{"formula": "HSeY", "sg": "P-6m2", "xc": "r²SCAN+rVV10", "atomic volume [Å³/atom]": 16.5}
{"formula": "Ra2AuHg", "sg": "Fm-3m", "xc": "r2SCAN", "atomic volume [Å³/atom]": 36.8}